Cu4Cd3SnBi4 in P-43m | r2SCAN | formation energy per atom: 0.10 eV atom⁻¹
NaLiTlPO₄ in I-4 | r²SCAN+D3(BJ) (remark: doubtful: it includes the strain energy of another functional's geometry) | formation energy per atom: -2.14 eV atom⁻¹
ordered ZrS₀.₂₅Se₁.₅Te₀.₂₅ in P3m1 | rVV10 | formation energy per atom: -1.30 eV atom⁻¹
Au2PBi in I-42d | PBEsol | formation energy per atom: 0.09 eV atom⁻¹
BaLaTi2C5 in P4/mmm | HSE06 (remark: doubtful: it includes the strain energy of another functional's geometry) | formation energy per atom: 0.50 eV atom⁻¹
BaCu₂Ga₂ in P4/nmm | MACE-MPA-0 (machine-learned potential) | formation energy per atom: -0.24 eV atom⁻¹
CdAsP in C2 | BEEF-vdW | formation energy per atom: -0.08 eV atom⁻¹
ordered Sn₀.₃₇₅Si₀.₆₂₅ in Pmm2 | r2SCAN | formation energy per atom: 0.16 eV atom⁻¹
Co₃Ag₂Cu₂ in I4mm | r2SCAN | formation energy per atom: 0.22 eV atom⁻¹
W₅S₈ in C2/m | PBEsol | formation energy per atom: -0.61 eV atom⁻¹
HgSnBi2 in P42/mmc | PET-OMat-S (machine-learned potential) (remark: doubtful: it relaxed to a cell whose proportions differ from the given one's by over 8%) | formation energy per atom: 0.12 eV atom⁻¹
Ru₉O₁₀ in P-1 | vdW-DF-C09 (remark: doubtful: it includes the strain energy of another functional's geometry) | formation energy per atom: -0.49 eV atom⁻¹
InIrLi2 in I4/mmm | r2SCAN | formation energy per atom: -0.26 eV atom⁻¹
TaTiCo₄Mo₂ in P-4m2 | r2SCAN | formation energy per atom: 0.20 eV atom⁻¹
Ga₄N₃P in R3m | HSE06 (remark: doubtful: it includes the strain energy of another functional's geometry) | formation energy per atom: -0.35 eV atom⁻¹
Al₃SiCP₂N in Pm | PBEsol | formation energy per atom: -0.52 eV atom⁻¹
CoNi₃Ge₂Si₂ in Pm | LDA (remark: doubtful: it includes the strain energy of another functional's geometry) | formation energy per atom: -0.49 eV atom⁻¹
AuGa4Sb in R-3m | r2SCAN | formation energy per atom: -0.03 eV atom⁻¹
LiIrNiGa in F-43m | RPA@r²SCAN (remark: doubtful: it includes the strain energy of another functional's geometry) | formation energy per atom: -0.37 eV atom⁻¹
Sc₅Ag₄Zn in P4/mmm | MACE-MPA-0 (machine-learned potential) | formation energy per atom: -0.30 eV atom⁻¹
ordered ZrSe₀.₅Te₀.₂₅S₁.₂₅ in Cm | rVV10 | formation energy per atom: -1.49 eV atom⁻¹
U₂RhCd₈ in P4/mmm | r2SCAN (remark: doubtful: it includes the strain energy of another functional's geometry) | formation energy per atom: 0.19 eV atom⁻¹
Mg₄IrAuIn₂ in P-6m2 | HSE06 | formation energy per atom: -0.39 eV atom⁻¹
BaVAsO₆ in P-31c | HSE06 | formation energy per atom: -2.22 eV atom⁻¹
WTiMo₂S₈ in Imm2 | r²SCAN+D3(BJ) | formation energy per atom: -1.09 eV atom⁻¹
Zr₂Pt₃S₅Se₅ in P3m1 | rev-vdW-DF2 | formation energy per atom: -0.86 eV atom⁻¹
Nb₃MoSi₂ in Fmm2 | PET-MAD-S 1.6 (machine-learned potential) | formation energy per atom: -0.56 eV atom⁻¹
MnCo₃Pd in Imm2 | HSE06 (remark: doubtful: the cell isn't fully relaxed) | formation energy per atom: -0.26 eV atom⁻¹
Nb4SiC3 in P63/mmc | TM (remark: doubtful: it includes the strain energy of another functional's geometry) | formation energy per atom: -0.68 eV atom⁻¹
TiRhAuSn in F-43m | PBEsol | formation energy per atom: -0.40 eV atom⁻¹
La3RuSn in Pm-3m | SCAN | formation energy per atom: -0.57 eV atom⁻¹
AuSbS₂ in Pnma | LDA (remark: doubtful: it includes the strain energy of another functional's geometry) | formation energy per atom: -0.13 eV atom⁻¹